Simulation summary

Formula	Space group	System	Method	Mean U by linear response [eV]	Mean V to the ligands by linear response [eV]	D share of the valence-band top by PBEsol+U+V [%]
Ba2Cu7(AsO4)6	P-1	element: Cu	PBEsol+U+V	9.39	1.12	3
FeTi₂O₂(PO₄)₂	P2₁/c	element: Fe	PBEsol+U+V	7.62	1.07	16
Fe₁₁O₁₂	P1̄	element: Fe	PBEsol+U+V	6.62	0.69	33
Sr₂V₃O₉	Cc	element: V	PBEsol+U+V	6.32	1.48	14
Mg₃₀FeVO₃₂	P4/mmm	element: Fe	PBEsol+U+V	6.46	0.74	70
double perovskite Ba₂MnMoO₆	-	element: Mn	PBEsol+U+V	6.93	1.18	20
BaFe₂O₄ (barium monoferrite)	Cmc2₁	element: Fe	PBEsol+U+V	6.26	1.48	13
MgFeGe2O6	C2/c	element: Fe	PBEsol+U+V	7.39	0.97	18